- Hg5ZnS3Se3 (space group #156), phosphorus on the sulfur site (site 3 of 3), 1 in 9: hybrid DFT (HSE06) calculated widest band gap in the vicinity of the Fermi level 0.333 eV, calculated energy separation between the highest filled and lowest empty states 0.000 eV
- Mn3Ir intermetallic (space group #221): DFT (PBEsol) density of electronic states g(E) within roughly 0.2 eV on either side of the Fermi level 1.412 states/eV per atom, spin polarisation near the Fermi level 7.49 %, largest local spin magnetic moment μ_spin 0.278 Bohr magnetons; vs experiment: Mn3Ir (L12 (AuCu3 type), Pm-3m): ordered moment = 2.6 μB (for Mn)
- TaNbVN3 (tantalum niobium vanadium nitride) (space group #156), carbon on the nitrogen site (next to 3 Nb and 3 Ta), 8.33% C: revTPSS density of electronic states g(E) within roughly 0.4 eV on either side of the Fermi level 0.278 states/eV per atom
- CsCo2P2 (cesium cobalt phosphide) (space group #139), (1 0 1) surface, 14.1 Å film: PBEsol+DMFT largest long-lived d-shell local moment in the paramagnetic state 0.437 Bohr magnetons, largest unscreened (instantaneous) d-shell local moment 1.442 Bohr magnetons, quasiparticle mass enhancement 1.451
- Sc2Ti2Sn2O (scandium titanium tin oxide) (space group #139), (1 0 0) surface, 4.1 Å film: hybrid DFT (HSE06) (remark: doubtful: it includes the strain energy of another functional's geometry) surface energy γ 1.34 J/m^2
- KCO2H (space group Cmcm), (100) surface, 5.8 Å film: HISS calculated E_g (direct) 7.516 eV
- Föppl-structure lithium peroxide, potassium on the lithium site (site 2 of 2), 1 in 16: DFT (PBEsol) ΔE_sub 3.74 eV
- Sc4InGeC2(11-20) surface (space group #187), 6.6 Å film: DFT (PBEsol) calculated band gap 0.00 eV
- Li2MgCoF6 (lithium magnesium cobalt fluoride) (space group #146), neutral fluorine vacancy (site 1 of 2), 40-atom cell: DFT (r2SCAN) (remark: doubtful: the cell's symmetry or starting geometry may have kept it from a lower structure) largest local spin magnetic moment μ_spin 2.606 Bohr magnetons
- CaLa2Si2 (calcium lanthanum silicide) (space group #127), neutral lanthanum vacancy, 30-atom cell: DFT (r2SCAN) average displacement of first-nearest-neighbor atoms away from the defect site 0.097 angstrom, largest displacement of a host atom 0.202 angstrom
- SrPb2Te3 (space group Immm): DFT (PBEsol) unit cell dimension a 4.601 angstrom, b lattice parameter 6.497 angstrom, unit-cell edge length c 13.85 angstrom, density 7.098 g/cm3, nearest-neighbor distance averaged over all atoms 3.233 angstrom, average distance between Te and its 6 nearest neighbours 3.256 angstrom
- Rb2Se2O7 (space group #15), phosphorus on the oxygen site (site 1 of 4), 1 in 28: hybrid DFT (HSE06) calculated widest band gap in the vicinity of the Fermi level 2.729 eV, calculated energy separation between the highest filled and lowest empty states 2.729 eV, total spin magnetic moment of the cell 1 Bohr magnetons, largest local spin magnetic moment μ_spin 0.531 Bohr magnetons
- KLi2Sb (space group R3m), Bi substituting for Sb, 1 in 8: DFT (PBEsol) unit cell dimension a 4.773 angstrom, unit-cell edge length c 18.19 angstrom, ⟨d_NN⟩ (dopant site, 6-fold coordination) 2.819 angstrom, per-atom volume change ΔV/V_0 0.641 %
- Sc2CrC2 (scandium chromium carbide) (space group #12), niobium on the scandium site (4-fold site), 1 in 12: SevenNet-0 (machine-learned potential) ΔE_sub -0.03 eV
- NbCrB8 (space group C2/m): DFT (r2SCAN) shear sound speed (polycrystalline) 6.854 km/s, Debye temperature (elastic) 1110 K
- AgCu2Ga2 (space group P4/mbm): DFT (PBEsol) density of electronic states g(E) within roughly 0.4 eV on either side of the Fermi level 0.210 states/eV per atom